DFT results

The (001) surface of SbSe2 [C2/m] (ending in Se over Sb) was studied in r²SCAN+rVV10, where its averaged surface energy E_surf equals 0.21 J m-2, its cleavage energy equals 26.1 meV/Å² and its average tensile surface stress (τ_11 + τ_22)/2 equals 0.6 N/m.
Within DFT (r2SCAN), the (110) surface of Be2 Cu1 Ga1 S4 [I-42m] (top layer CuGaS2, then Be2S2 and, on the other side, top layer Be2S2, then CuGaS2) is found to have an averaged surface energy E_surf of 0.61 J m-2, an E_SS − E_V (filled surface states) of 0.27 eV, a depth of empty surface states below the conduction band minimum of 0.24 eV and an average tensile surface stress (τ_11 + τ_22)/2 of 0.2 N/m.
Within DFT (r2SCAN), the (10-11) surface of Nb2SnC MAX phase [P63/mmc] (ending in Sn over Nb and C and, on the other side, ending in Nb over C) is found to have an averaged surface energy E_surf of 1.78 J m-2 and an average tensile surface stress (τ_11 + τ_22)/2 of 2.5 N/m.
Within DFT (r2SCAN), the (210) surface of Sc2MnRh5B2 [P4/mbm] (ending in Rh2B2 over Rh and, on the other side, ending in Sc over Sc2MnRh3) is found to have an averaged surface energy E_surf of 2.25 J m-2 and an average tensile surface stress (τ_11 + τ_22)/2 of 1.5 N/m.
Within r²SCAN+rVV10, the (100) surface of As1 In3 Te3 [Cm] (top layer a half-occupied layer of In, then 2 Te and, on the other side, top layer a half-occupied layer of In, then Te) is found to have an averaged surface energy E_surf of 0.53 J m-2 and an average tensile surface stress (τ_11 + τ_22)/2 of 0.5 N/m.
The (0001) surface of Cr1 O6 Sr1 Te1 [P312] (top layer a half-occupied layer of Sr, then 3 O) was studied in DFT (r2SCAN), where its averaged surface energy E_surf equals 0.90 J m-2, its E_SS − E_V (filled surface states) equals 0.16 eV and its average tensile surface stress (τ_11 + τ_22)/2 equals -1.2 N/m.
Within DFT (r2SCAN), the (110) surface of C1 Ta2 Zr1 [Cmmm] (top layer Zr, then Ta and, on the other side, top layer Ta, then C) is found to have an averaged surface energy E_surf of 2.71 J m-2 and an average tensile surface stress (τ_11 + τ_22)/2 of 1.7 N/m.
The (001) surface of La1 Ni1 P1 Rh1 Sb1 [P4/nmm] (top layer a half-occupied layer of Sb, then 2 Ni and, on the other side, top layer a half-occupied layer of Sb, then La) was studied in DFT (r2SCAN), where its averaged surface energy E_surf equals 1.42 J m-2 and its average tensile surface stress (τ_11 + τ_22)/2 equals -0.4 N/m.
Within DFT (r2SCAN), the (10-11) surface of C3 Sn2 Zr5 [R-3m] (top layer Zr, then C, Sn, Zr and Zr and, on the other side, top layer Sn, then Zr, Zr, C, C and Zr) is found to have an averaged surface energy E_surf of 1.90 J m-2 and an average tensile surface stress (τ_11 + τ_22)/2 of 2.2 N/m.
Within DFT (r2SCAN), the (111) surface of Al1 V1 W2 [Ama2] (top layer 2 Al, then 2 W and, on the other side, top layer VW, then VW and 2 W) is found to have an averaged surface energy E_surf of 3.02 J m-2 and an average tensile surface stress (τ_11 + τ_22)/2 of 3.3 N/m.
The (101) surface of Ca2MgIr4Ge3 [P-4m2] (ending in 2 Ca over IrGe and, on the other side, ending in MgIr over IrGe) was studied in DFT (r2SCAN), where its averaged surface energy E_surf equals 1.40 J m-2 and its average tensile surface stress (τ_11 + τ_22)/2 equals 1.1 N/m.
The (001) surface of Al1 Co2 Ga1 Ir2 Ti2 [P-4m2] (top layer TiGa, then CoIr and, on the other side, top layer CoIr, then TiAl) was studied in DFT (r2SCAN), where its averaged surface energy E_surf equals 2.69 J m-2 and its average tensile surface stress (τ_11 + τ_22)/2 equals 3.8 N/m.
Within DFT (r2SCAN), the (100) surface of As3 Cr4 [Cm] (top layer Cr, then As, Cr and As) is found to have an averaged surface energy E_surf of 1.20 J m-2 and an average tensile surface stress (τ_11 + τ_22)/2 of 0.8 N/m.
The (100) surface of YBiCu2O2S2 [P4mm] (ending in BiCuOS over YCuOS and, on the other side, ending in YCuOS over BiCuOS) was studied in DFT (r2SCAN), where its averaged surface energy E_surf equals 0.76 J m-2 and its average tensile surface stress (τ_11 + τ_22)/2 equals -0.7 N/m.
Within DFT (r2SCAN), the (001) surface of Ir1 O6 Rh1 Sr2 [C2/m] (top layer a half-occupied layer of SrO, then O and Rh and, on the other side, top layer a half-occupied layer of SrO, then O and Ir) is found to have an averaged surface energy E_surf of 1.53 J m-2 and an average tensile surface stress (τ_11 + τ_22)/2 of 1.0 N/m.
Within r²SCAN+U, the (11-1) surface of Ba2 La1 Mo1 O6 [C2/m] (top layer O, then Ba and, on the other side, top layer O, then LaMoO2) is found to have an averaged surface energy E_surf of 0.80 J m-2, an E_SS − E_V (filled surface states) of 0.26 eV and an average tensile surface stress (τ_11 + τ_22)/2 of 0.6 N/m.
The (001) surface of Mg1 Ti1 Zr2 [P4/mmm] (top layer Zr, then Ti and, on the other side, top layer Mg, then Zr) was studied in DFT (r2SCAN), where its averaged surface energy E_surf equals 1.26 J m-2 and its average tensile surface stress (τ_11 + τ_22)/2 equals -0.3 N/m.
The (023) surface of Ge1 N1 Te1 [C2/m] (top layer N, then a half-occupied layer of Te and N and, on the other side, top layer a half-occupied layer of Te, then Ge) was studied in r²SCAN+rVV10, where its averaged surface energy E_surf equals 0.19 J m-2 and its average tensile surface stress (τ_11 + τ_22)/2 equals -0.3 N/m.
Within r²SCAN+U, the (10-11) surface of CsNiF3 [R-3m] (ending in Cs over F and, on the other side, ending in CsF over Cs) is found to have an averaged surface energy E_surf of 0.33 J m-2, an E_SS − E_V (filled surface states) of 0.19 eV, a depth of empty surface states below the conduction band minimum of 0.76 eV and an average tensile surface stress (τ_11 + τ_22)/2 of 0.3 N/m.
The (10-11) surface of Co1 Nb3 S6 [P6322] (top layer S, then S, Nb, S, S, Nb, S, S, Nb, S and Co and, on the other side, top layer Nb, then S, S, Nb, S and Co) was studied in DFT (r2SCAN), where its averaged surface energy E_surf equals 1.40 J m-2 and its average tensile surface stress (τ_11 + τ_22)/2 equals 0.6 N/m.
The (001) surface of Zr2PdH2 [I4/mmm] (ending in Zr over 2 H and, on the other side, ending in Pd over Zr) was studied in DFT (r2SCAN), where its averaged surface energy E_surf equals 1.92 J m-2 and its average tensile surface stress (τ_11 + τ_22)/2 equals 1.7 N/m.
The (001) surface of Al1 Cu2 Ga1 S2 Se2 [C2] (top layer CuGaSe2, then CuAlS2 and, on the other side, top layer CuAlS2, then CuGaSe2) was studied in DFT (r2SCAN), where its averaged surface energy E_surf equals 0.50 J m-2 and its average tensile surface stress (τ_11 + τ_22)/2 equals 0.4 N/m.
Within DFT (r2SCAN), the (331) surface of thiospinel CuFeCr4S8 (top layer Cr (out of 3 Cr), then a half-occupied layer of S, Cu, a half-occupied layer of S and 2 S and, on the other side, top layer a half-occupied layer of S, then Cr, Fe, a half-occupied layer of S, 2 S, 2 Cr (out of 3 Cr) and 2 S) is found to have an averaged surface energy E_surf of 0.98 J m-2 and an average tensile surface stress (τ_11 + τ_22)/2 of 0.0 N/m.
The (11-20) surface of Ca2 Ge3 Pd1 [P6/mmm] (top layer CaPdGe, then CaGe2 and, on the other side, top layer CaGe2, then CaPdGe) was studied in DFT (r2SCAN), where its averaged surface energy E_surf equals 1.13 J m-2 and its average tensile surface stress (τ_11 + τ_22)/2 equals 0.7 N/m.
The (101) surface of BaPt2P [I41/amd] (ending in Pt over Ba and, on the other side, ending in Ba over P) was studied in r²SCAN+rVV10, where its averaged surface energy E_surf equals 1.05 J m-2 and its average tensile surface stress (τ_11 + τ_22)/2 equals 0.0 N/m.
Within DFT (r2SCAN), the (10-10) surface of RuNb3S6 [P6322] (ending in Nb2S4 over RuNb2S4 and, on the other side, ending in RuNb2S4 over RuNb2S4) is found to have an averaged surface energy E_surf of 1.58 J m-2 and an average tensile surface stress (τ_11 + τ_22)/2 of 0.1 N/m.
Within DFT (r2SCAN), the (110) surface of PrOs4B4 [P42/n] (ending in Pr over B and, on the other side, ending in B over Os) is found to have an averaged surface energy E_surf of 2.31 J m-2 and an average tensile surface stress (τ_11 + τ_22)/2 of -0.4 N/m.
The (110) surface of LaMn4Al8 [I4/mmm] (ending in LaMn2 over 2 Al and, on the other side, ending in 2 Al over 2 Al and 2 Mn) was studied in DFT (r2SCAN), where its averaged surface energy E_surf equals 1.53 J m-2 and its average tensile surface stress (τ_11 + τ_22)/2 equals 0.9 N/m.
The (10-11) surface of Cs1 I3 Mn1 [P63/mmc] (top layer a half-occupied layer of I, then Mn and, on the other side, top layer a half-occupied layer of I, then CsI) was studied in r²SCAN+U+rVV10, where its averaged surface energy E_surf equals 0.22 J m-2 and its average tensile surface stress (τ_11 + τ_22)/2 equals 0.1 N/m.
Within r²SCAN+rVV10, the (101) surface of Mg1 Te3 Zn2 [Cc] (top layer Mg1 Te3 Zn2, then Mg1 Te3 Zn2) is found to have an averaged surface energy E_surf of 0.44 J m-2 and an average tensile surface stress (τ_11 + τ_22)/2 of 0.3 N/m.
Within DFT (r2SCAN), the (01-12) surface of Ba6 N6 O1 Os2 [R-3] (top layer a half-occupied layer of Ba, then O and, on the other side, top layer a half-occupied layer of Ba, then 2 N) is found to have an averaged surface energy E_surf of 0.65 J m-2 and an average tensile surface stress (τ_11 + τ_22)/2 of -0.1 N/m.
The (11-21) surface of Au2 Ba1 Pt3 [P6/mmm] (top layer Pt, then BaPt2Au2 and, on the other side, top layer BaPt2Au2, then Pt) was studied in DFT (r2SCAN), where its averaged surface energy E_surf equals 1.23 J m-2 and its average tensile surface stress (τ_11 + τ_22)/2 equals 1.8 N/m.